- monoclinic HfO2 in P21/c, interstitial H next to interstitial H: PBE0 transition level above valence band (+2/0) 3.84 eV, transition level above valence band (0/-2) 5.01 eV
- BiSnBS4 in P21, Sb on Sn's site: r2SCAN+rVV10 with HSE06 band edges transition level above valence band (+1/-1) 1.49 eV, transition level below conduction band (+1/-1) 0.56 eV
- wollastonite (CaSiO3) in P-1, P on Si's site, site 2i at 0.23 0.11 0.31: DD-RSH-CAM transition level above valence band (+1/-1) 7.15 eV, transition level below conduction band (+1/-1) 1.91 eV
- Li2SrGeS4 in No. 121, point defect V(Li): r2SCAN with HSE06 band edges (remark: further charges may be stable) transition level above valence band (0/-1) 0.68 eV, transition level below conduction band (0/-1) 2.56 eV
- CdSc2Se4 in No. 227, point defect Zr(Sc): DFT-HSE06 transition level above valence band (+1/0) 1.34 eV, transition level below conduction band (+1/0) 0.01 eV
- BiMgVO5 in P21/c, Bi on Mg's site: r2SCAN with HSE06 band edges (remark: further charges may be stable) transition level above valence band (+1/0) 4.14 eV, transition level below conduction band (+1/0) 0.26 eV
- ordered W0.875Mo0.125Se2 in No. 187, point defect Se(Mo): DD-RSH-CAM transition level above valence band (+1/0) 0.10 eV, transition level below conduction band (+1/0) 1.37 eV, transition level above valence band (0/-1) 0.96 eV, transition level below conduction band (0/-1) 0.52 eV
- Ba3SrZn2W2O12 in R3m, V on Zn's site, site 3a at 0 0 0.12: r2SCAN with HSE06 band edges (remark: further charges may be stable) transition level above valence band (+3/+2) 2.71 eV, transition level below conduction band (+3/+2) 1.78 eV, transition level above valence band (+2/+1) 2.95 eV, transition level below conduction band (+2/+1) 1.54 eV, transition level above valence band (+1/0) 3.27 eV, transition level below conduction band (+1/0) 1.22 eV
- epsilon-diindium trisulfide, point defect S(i): r2SCAN with HSE06 band edges (remark: further charges may be stable) transition level above valence band (+4/+3) 0.57 eV, transition level below conduction band (+4/+3) 0.83 eV, transition level above valence band (+3/+2) 0.61 eV, transition level below conduction band (+3/+2) 0.78 eV, transition level above valence band (+2/0) 1.07 eV, transition level below conduction band (+2/0) 0.32 eV
- wurtzite gallium mononitride, (Li(Ga)–H(i)) defect complex: DFT-HSE06 transition level above valence band (+1/0) 0.08 eV, transition level below conduction band (+1/0) 3.12 eV, transition level above valence band (0/-1) 0.55 eV, transition level below conduction band (0/-1) 2.65 eV
- KPt2S3 in No. 166, point defect O(S): r2SCAN with HSE06 band edges transition level above valence band (0/-1) 2.08 eV, transition level below conduction band (0/-1) 0.04 eV
- Sr2In2O5 in No. 12, point defect V(Sr): DFT-HSE06 (remark: further charges may be stable) transition level above valence band (+2/0) 0.47 eV, transition level below conduction band (+2/0) 2.56 eV, transition level above valence band (0/-2) 0.91 eV, transition level below conduction band (0/-2) 2.12 eV